Calculated properties

hexagonal CsCeSe2 [P63/mmc] was studied in r2SCAN+rVV10, where its average Cs Bader charge equals 0.77 e, its average Ce Bader charge equals 1.82 e and its average Se Bader charge equals -1.30 e.
tetragonal LaRh2GeSb [P4/nmm] was studied in r²SCAN, where its average La Bader charge equals 1.58 e, its average Rh Bader charge equals -0.78 e, its average Ge Bader charge equals 0.00 e and its average Sb Bader charge equals -0.01 e.
Within r²SCAN, orthorhombic CaAg7F12 [Immm] is found to have an average Ag Bader charge of 0.98 e, an average Ca Bader charge of 1.71 e and an average F Bader charge of -0.71 e.
tetragonal TaNb14Rh [P4/mmm] was studied in r²SCAN, where its average Ta Bader charge equals -0.16 e, its average Nb Bader charge equals 0.12 e and its average Rh Bader charge equals -1.49 e.
Within r²SCAN, La2Pd3Al9 [Cmcm] is found to have an average La Bader charge of 1.15 e, an average Pd Bader charge of -2.97 e and an average Al Bader charge of 0.73 e.
Within r²SCAN, orthorhombic Y7Te [Cmcm] is found to have an average Y Bader charge of 0.26 e and an average Te Bader charge of -1.80 e.
Within r2SCAN+rVV10, monoclinic K2Tl2P2S6 [C2/m] is found to have an average K Bader charge of 0.83 e, an average Tl Bader charge of 0.57 e, an average P Bader charge of 1.36 e and an average S Bader charge of -0.92 e.
triclinic C6H14N4S2 [P-1] was studied in r2SCAN+rVV10, where its average C Bader charge equals 0.34 e, its average H Bader charge equals 0.20 e, its average N Bader charge equals -1.28 e and its average S Bader charge equals 0.14 e.
orthorhombic C7H10ClN [Pca21] was studied in r2SCAN+rVV10, where its average C Bader charge equals 0.02 e, its average H Bader charge equals 0.18 e, its average N Bader charge equals -1.19 e and its average Cl Bader charge equals -0.75 e.
monoclinic CuZnF4 [C2/c] was studied in r2SCAN+U, where its average Cu Bader charge equals 1.44 e, its average Zn Bader charge equals 1.54 e and its average F Bader charge equals -0.74 e.
Within r²SCAN, ScZrMnSi2 [C2/m] is found to have an average Sc Bader charge of 1.51 e, an average Zr Bader charge of 1.34 e, an average Mn Bader charge of -0.05 e and an average Si Bader charge of -1.40 e.
CsRb2HTe [P4/mmm] was studied in r2SCAN+rVV10, where its average Cs Bader charge equals 0.71 e, its average Rb Bader charge equals 0.77 e, its average H Bader charge equals -0.75 e and its average Te Bader charge equals -1.50 e.
Within r²SCAN, cubic Mn2FeRu [F-43m] is found to have an average Mn Bader charge of 0.44 e, an average Fe Bader charge of 0.19 e and an average Ru Bader charge of -1.07 e.
rhombohedral Cs4TlCe3Se8 [R-3m] was studied in r2SCAN+rVV10, where its average Cs Bader charge equals 0.77 e, its average Tl Bader charge equals 0.68 e, its average Ce Bader charge equals 1.86 e and its average Se Bader charge equals -1.17 e.
tetragonal Ti3Cu4 [I4/mmm] was studied in r²SCAN, where its average Ti Bader charge equals 1.01 e and its average Cu Bader charge equals -0.70 e.
rhombohedral Ag2PbMgCl6 [R3] was studied in r2SCAN+rVV10, where its average Ag Bader charge equals 0.62 e, its average Pb Bader charge equals 1.35 e, its average Mg Bader charge equals 1.74 e and its average Cl Bader charge equals -0.72 e.
Within r²SCAN, monoclinic WPt4Cu [C2/m] is found to have an average W Bader charge of 1.24 e, an average Pt Bader charge of -0.40 e and an average Cu Bader charge of 0.36 e.
monoclinic La4Zn2N [C2/m] was studied in r²SCAN, where its average La Bader charge equals 1.05 e, its average Zn Bader charge equals -1.20 e and its average N Bader charge equals -1.80 e.
rhombohedral Hf2InN [R3m] was studied in r²SCAN, where its average Hf Bader charge equals 1.42 e, its average In Bader charge equals -0.85 e and its average N Bader charge equals -1.99 e.
monoclinic Ti2Nb6Pt [C2/m] was studied in r²SCAN, where its average Ti Bader charge equals 1.01 e, its average Nb Bader charge equals 0.01 e and its average Pt Bader charge equals -2.06 e.
orthorhombic TiNbZnIn [Pmmm] was studied in r²SCAN, where its average Ti Bader charge equals 1.07 e, its average Nb Bader charge equals 0.20 e, its average Zn Bader charge equals -0.62 e and its average In Bader charge equals -0.65 e.
PbRh2(SeO3)4 [P1] was studied in r²SCAN, where its average Pb Bader charge equals 1.54 e, its average Rh Bader charge equals 1.47 e, its average Se Bader charge equals 2.04 e and its average O Bader charge equals -1.05 e.
SrFeF4 [I4/mcm] was studied in r2SCAN+U, where its average Sr Bader charge equals 1.73 e, its average Fe Bader charge equals 1.57 e and its average F Bader charge equals -0.83 e.
orthorhombic RbNb3O6(TeO3)2 [Pbcm] was studied in r²SCAN, where its average Rb Bader charge equals 0.89 e, its average Nb Bader charge equals 2.89 e, its average Te Bader charge equals 2.43 e and its average O Bader charge equals -1.20 e.
Within r²SCAN, cubic Co21In2B6 [Fm-3m] is found to have an average Co Bader charge of 0.10 e, an average In Bader charge of 0.61 e and an average B Bader charge of -0.54 e.
Within r2SCAN+rVV10, orthorhombic Fr2ZrTe3 [Cmcm] is found to have an average Fr Bader charge of 0.79 e, an average Zr Bader charge of 1.76 e and an average Te Bader charge of -1.11 e.
tetragonal Ti5Mo4Pd [P4/mmm] was studied in r²SCAN, where its average Ti Bader charge equals 1.14 e, its average Mo Bader charge equals -1.09 e and its average Pd Bader charge equals -1.33 e.
Within r2SCAN+rVV10, monoclinic Sr4SbAsBr2 [P2/m] is found to have an average Sr Bader charge of 1.45 e, an average Sb Bader charge of -1.97 e, an average As Bader charge of -2.03 e and an average Br Bader charge of -0.90 e.
Within r2SCAN+rVV10, monoclinic C16H16N2O4S [P21] is found to have an average C Bader charge of 0.02 e, an average H Bader charge of 0.07 e, an average O Bader charge of -0.92 e, an average N Bader charge of -0.44 e and an average S Bader charge of 3.16 e.
monoclinic Sr3PtGe3 [C2/m] was studied in r²SCAN, where its average Sr Bader charge equals 1.34 e, its average Pt Bader charge equals -1.33 e and its average Ge Bader charge equals -0.89 e.
BaFeAsO [P4/nmm] was studied in r²SCAN, where its average Ba Bader charge equals 1.47 e, its average Fe Bader charge equals 0.62 e, its average As Bader charge equals -0.88 e and its average O Bader charge equals -1.21 e.
Sr2PdAl7 [P-4m2] was studied in r²SCAN, where its average Sr Bader charge equals 1.33 e, its average Pd Bader charge equals -1.79 e and its average Al Bader charge equals -0.12 e.